{"formula": "Ta15Ba2O32", "sg": "R-3, rhombohedral", "xc": "DFT (r2SCAN)", "density of states within about 0.4 eV of the Fermi energy [states/eV per atom]": 0.176, "modulus of rigidity (Hill average) [GPa]": 78.86, "isotropic Young's modulus in the Voigt–Reuss–Hill (VRH) scheme [GPa]": 200.6, "second-order elastic constant C11 [GPa]": 268.6, "second-order elastic constant C12 [GPa]": 84.61, "second-order elastic constant C13 [GPa]": 102.4}
{"formula": "Zn3Cd2Mg3S8", "sg": "Pm, monoclinic", "case": "antimony at the magnesium position (site 3 of 3), 1 in 6", "xc": "r2SCAN+D4", "net spin magnetization integrated over the cell [μ_B]": 1, "largest local spin magnetic moment μ_spin [μ_B]": 0.289}
{"formula": "Nb6Mo5Rh", "sg": "C2/m", "case": "neutral Mo vacancy (site 3 of 3), 24-atom cell", "xc": "r2SCAN+SOC", "density of states within about 0.4 eV of the Fermi energy [states/eV per atom]": 0.647}
{"formula": "OsMoTa2", "sg": "Fm-3m, cubic", "xc": "DFT (r2SCAN)", "lattice constant a [angstrom]": 6.383, "ρ [g cm⁻³]": 16.55, "avg. NN distance rNN [angstrom]": 2.764, "Ta–neighbour distance averaged over the 8 closest atoms [angstrom]": 2.764}
{"formula": "ZnLiKTe2", "sg": "C2/m, monoclinic", "xc": "DFT (LDA)", "average electron effective mass [m_0]": 0.16}
{"formula": "VHf2Te6", "sg": "C2/m, monoclinic", "case": "nanosheet, 1 layer", "xc": "rVV10", "density of states within about 0.2 eV of the Fermi energy [states/eV per atom]": 0.527, "spin polarization P close to the Fermi level [%]": 69.60, "largest local spin magnetic moment μ_spin [μ_B]": 1.666}
{"formula": "Pb4SSe2Te", "sg": "P4/mmm, tetragonal", "xc": "DFT (PBEsol)", "formation energy per atom [eV atom⁻¹]": -0.47}
{"formula": "PbSn3Fe2", "sg": "Fmm2, orthorhombic", "xc": "DFT (PBEsol)", "formation energy per atom [eV atom⁻¹]": 0.04}
{"formula": "Hf3Zr4CN6", "sg": "P1", "case": "neutral Hf vacancy (site 1 of 3), 28-atom cell, from the pure elements", "xc": "hybrid DFT (HSE06)", "remark": "doubtful: it includes the strain energy of another functional's geometry", "defect formation energy [eV]": 2.47}
{"formula": "AlNiY2", "sg": "P4/mmm, tetragonal", "xc": "DFT (PBEsol)", "V/N [A^3/atom]": 20.7}
{"formula": "Ti2Sn2AuAg3Te8", "sg": "C2, monoclinic", "xc": "DFT (r2SCAN)", "Ag–neighbour distance averaged over the 4 closest atoms [angstrom]": 2.817, "Au–neighbour distance averaged over the 4 closest atoms [angstrom]": 2.768}
{"formula": "TlMg2", "sg": "P31m, trigonal", "xc": "DFT (r2SCAN)", "lattice constant a [angstrom]": 8.125, "c [angstrom]": 3.631}